Computed values

- monoclinic HfO2(-111), initially bare, with O replaced by 2 Cl at 1.5 per nm², recoil ejection of HfCl from the surface, one trajectory at a recoil energy of 24.13 eV, collective outward-normal kick to HfCl including bridging ligands, 6 Hf-O, 1 Hf-Cl and 1 Cl-Hf surface bonds, Hf 2.49 Å below the highest atom, 1.31 nm² cell, 0 K: r2SCAN molecular dynamics increase in potential energy at t = 12.79 fs 2.00 eV, increase in potential energy at t = 23.01 fs 3.72 eV, increase in potential energy at t = 35.84 fs 5.31 eV, increase in potential energy at t = 49.49 fs 6.97 eV, increase in potential energy at t = 64.42 fs 7.89 eV, increase in potential energy at t = 79.08 fs 8.77 eV